Calculations on an O atom (bonded to 1 In and 3 Zn; 3.82 Å from the defect) at interstitial H (charge -1; as H on metal; nearest metals Ga at 1.8 Å, Zn at 1.8 Å, Zn at 2.0 Å, Ga at 2.7 Å and In at 3.5 Å) in non-crystalline InGaZnO₄ formed by cooling at 270 kelvin per picosecond with LAK on r2SCAN geometries (remark: such values missed their lab check; a learned potential made the glass; usually not the lowest form at this charge) yield a C_Q (e²qQ/h) of ¹⁷O of -4.55 MHz.